Formula	Space group	Theory	Energy of mixing from Fr2NiH4 and Fr2NiF4 in the I4/mmm structure [meV/atom]
Fr$_2$NiH$_2$F$_2$	Fmmm	r2SCAN	23.97